First-principles data

- ordered SnS₁.₇₅Te₀.₂₅ (space group R3m): PBEsol (remark: doubtful: the gap is so narrow that the bands may be inverted) effective mass of electrons 0.38 mₑ
- SnGe3S4 (space group Cmmm): r²SCAN (remark: doubtful: it includes the strain energy of another functional's geometry) formation energy per atom -0.20 eV per atom
- PtSi₂C₂Sn (space group Imm2), uniaxial [100] strain of +2%, laterally clamped: PBE energy relative to the unstrained structure 5.413 meV per atom, uniaxial normal stress (compression negative) 5.908 GPa
- ordered AlSb₀.₂₅As₀.₇₅ (space group P4̄3m), uniaxial [001] strain of +3%, laterally clamped: HSE06 calculated band-gap energy 1.33 eV
- ZrSi₂O₆ (space group C222): HSEsol calculated band-gap energy 6.68 eV
- WBiI (space group P6̄m2), 4 GPa: revPBE average DOS within approximately ±0.2 eV of the Fermi level 0.867 states/eV per atom
- Hf₂NbTiO₈ (space group P4̄2m): CHGNet 0.3.0 (machine-learned potential) V/N 10.9 A^3/atom
- Ti₃WSi₄ (space group Pmmm): PBEsol density 6.437 g cm⁻³, mean NN distance 2.557 Å, unit cell dimension a 3.485 Å, lattice constant b 4.337 Å, c 7.506 Å, mean distance between the tungsten site and the 12 closest atoms 2.739 Å
- Ti₂P₂As₃I₃ (space group Cm), uniaxial strain ∥ [010]: +3%: PBE+D3(BJ) unit cell dimension a 6.880 Å, lattice constant b 11.44 Å, c 6.459 Å, density 5.172 g cm⁻³, mean NN distance 2.445 Å, minimum distance from As to its nearest neighbors 2.247 Å
- PbSnNb₂O₆ (space group P4/mmm), +2.4% (100) biaxial strain, out-of-plane dimension fixed: LAK calculated band-gap energy 0.00 eV
- HfZrS4 (space group P-3m1), +1.6% biaxial strain in the (0001) plane, other dimensions held: HSEsol calculated band-gap energy 1.55 eV
- Cu₂InAlS₄ (space group I4̄), (001) biaxial strain, ε = +2%: PET-OMat-S (machine-learned potential) V/N 20.4 A^3/atom
- Hg₆TeS₂Se₃ (space group Cm): PBE (remark: doubtful) formation energy per atom -0.06 eV per atom
- In₆AlPAs₆ (space group Cm), (010) biaxial strain, ε = +1%: r²SCAN calculated smallest direct gap 0.305 eV
- Sn₂Cd₂Se₃Te (space group Pmmm), (001) biaxial strain, ε = +0.75%: PBE largest Sn–ligand distance in the first coordination shell 3.104 Å, out-of-plane strain ε⊥ for the (001) orientation -0.663 %
- hexagonal Rb3Sb (space group P63/mmc): GLLB-SC calculated smallest direct gap 1.997 eV; vs measured: Rb3Sb (cubic, Li3Bi type, Fm-3m): band gap = 1.0 eV (p-type)
- thenardite (disodium sulfate), +3% (001) biaxial strain, out-of-plane dimension fixed: MACE-MPA-0+D3(BJ) (machine-learned potential) energy relative to the unstrained structure 6.999 meV per atom, direction-averaged in-plane stress σip (positive for tension) 2.663 GPa
- GaBNAs (space group P6̄m2), uniaxial strain ∥ [112̄0]: +1%: PBE+D3(BJ) V/N 16.0 A^3/atom
- moly disulfide, atomically thin sheet, -2.4% in-plane biaxial strain: LDA reciprocal of the direction-averaged inverse hole effective mass 0.615 mₑ
- BaNi₂PAs (space group P4mm), spin-polarized, FM: rVV10 (remark: doubtful: it includes the strain energy of another functional's geometry) formation energy per atom -0.60 eV per atom
- MoSSe (space group P6̄m2), uniaxial [0001] strain of +1%, laterally clamped: PBE+D3(BJ) wavenumber of the lowest-lying optical phonon at the Brillouin zone centre (negative if imaginary) 31.67 cm⁻¹
- HfNb₃CN₃ (space group Amm2): PBEsol average DOS within approximately ±0.2 eV of the Fermi level 0.307 states/eV per atom
- SnSi₂ (space group P3m1), -3.6% (0001) biaxial strain, out-of-plane dimension fixed: PBE (remark: doubtful) energy relative to the unstrained structure 33.76 meV per atom
- perovskite-type YRh₃B (space group Pm3̄m): SCAN average DOS within approximately ±0.2 eV of the Fermi level 0.652 states/eV per atom